Simulation summary

formula & system & theory & remark & result \\
\hline
bare tungsten(110) & reaction [C6H6N]* + Si(OH)(OtBu)3 → OH* + [C6H6N]Si(OtBu)3* (Si(OH)(OtBu)3 = tris(tert-butoxy)(hydroxy)silane) at a full inhibitor layer of aniline (bound by aniline → C6H6N* + ½ H2; 2.7 per nm²), 1.48 nm² cell, gas at 10 Pa & transition-state theory on r2SCAN+rVV10 & not checked against measurements; an unconfirmed saddle; with estimated vibrations & Arrhenius activation energy of the reaction from the adsorbed state (250 °C) 1.36 eV; log10 of the rate constant of the reaction from the adsorbed state in s⁻¹ (250 °C) -1.6; log10 of the reverse rate constant in s⁻¹ (250 °C) 2.1; log10 of the forward rate per site in s⁻¹, ignoring the reverse reaction (250 °C) -7.3 \\
clean TiN(100) surface & reaction ZnEt2 → ZnEt* + Et* (ZnEt2 = diethylzinc) at a full inhibitor layer of aniline (bound by aniline → C6H6N* + ½ H2; 4.5 per nm²), less one molecule per cell,, 1.78 nm² cell, gas at 10 Pa & transition-state theory on r2SCAN+rVV10 & not checked against measurements; its electronic state is in doubt; with estimated vibrations & Arrhenius activation energy of the reaction from the adsorbed state (250 °C) 0.63 eV; log10 of the prefactor of the reaction from the adsorbed state in s⁻¹ (250 °C) 13.3; log10 of the rate constant of the reaction from the adsorbed state in s⁻¹ (250 °C) 7.2; log10 of the forward rate per site in s⁻¹, ignoring the reverse reaction (250 °C) 3.2 \\
bare Cu(111) & reaction Si(NCO)4 → Si(NCO)3* + NCO*, 0.88 nm² cell, gas at 10 Pa & transition-state theory on optB88-vdW//r2SCAN+rVV10 & r2SCAN+rVV10 missed its lab check on sticking probabilities; a higher saddle may lie on the way; an unconfirmed saddle & Arrhenius activation energy of the reaction from the adsorbed state (250 °C) 1.17 eV; log10 of the rate constant of the reaction from the adsorbed state in s⁻¹ (250 °C) 0.2; log10 of the reverse rate constant in s⁻¹ (250 °C) 2.4; log10 of the forward rate per site in s⁻¹, ignoring the reverse reaction (250 °C) -6.8 \\
a-HfO$_{2}$ (6.7 OH/nm²) & reaction O-H* + ZnEt2 → O-ZnEt* + C2H6 (ZnEt2 = diethylzinc) at a full inhibitor layer of butanethiol (bound by BuSH + OH* → C4H9S* + H2O; 3.3 per nm²), 1.19 nm² cell, gas at 10 Pa & transition-state theory on HSE06-D3(BJ)//r2SCAN+rVV10 & not checked against measurements; one patch of a glass that a learned potential made; with estimated vibrations & Arrhenius activation energy of the reaction from the adsorbed state (250 °C) 0.45 eV; log10 of the rate constant of the reaction from the adsorbed state in s⁻¹ (250 °C) 8.8; log10 of the reverse rate constant in s⁻¹ (250 °C) -0.4; log10 of the reaction probability per collision (250 °C) -3.1 \\